Simulation summary

When Er2SbSe (R-3m) (cell parameters taken from Sc2SbSe) is calculated with PBEsol, the net spin moment is 1.27 μ_B/atom.

We ran r2SCAN on UPd5Al2 (I4/mmm) ((110) biaxial strain, ε = +0.75%) and found that its net spin moment is 0.29 μ_B/atom.

We ran LDA on NiPt2Cu3 (Pmmm) and found that its net spin moment is 0.14 μ_B/atom.

We ran r2SCAN on Fe6Cu3PdIr2 (P4/mmm) and found that its net spin moment is 1.57 μ_B/atom.

We ran PBEsol on Mn4SiC2As (P-6m2) (remark: not the ground state) and found that its net spin moment is 0.84 μ_B/atom.

When Ca2IrInO6 (C2/m) is calculated with MGGAC, the net spin moment is 0.20 μ_B/atom.

We ran HSE06 on Ce2Ag2O2TeS (Imma) and found that its net spin moment is 0.25 μ_B/atom.

We ran TM on MnN (I4/mmm) ((001) biaxial strain, ε = -1%) and found that its net spin moment is 0.00 μ_B/atom.